formula & case & method & remark & result \\
\hline
interstitial H near the interface of SiO2 on Si0.75Ge0.25(110) strained to Si & 5.2 Å into the amorphous SiO2 from interface 2, bonded to 1 O at charge +1, bonded to 1 Si at charge -1 & HISS & one site in one model; one charge is only metastable; the same calculation in HSE06 missed its lab check & transition level above valence band of Si0.75Ge0.25 (+1/0) 1.63 eV; transition level above valence band of Si0.75Ge0.25 (+1/-1) 1.17 eV \\
Si vacancy with added 3 H near the interface of HfO2/SiO2 on Si0.75Ge0.25(001) strained to Si & 3.1 Å into the Si0.75Ge0.25 from interface 1, its upper (001) face against SiO2 & HSE06 & one site in one model; this method missed its lab check & transition level above valence band of Si0.75Ge0.25 (+1/0) 0.04 eV; transition level above valence band of Si0.75Ge0.25 (0/-1) 0.66 eV \\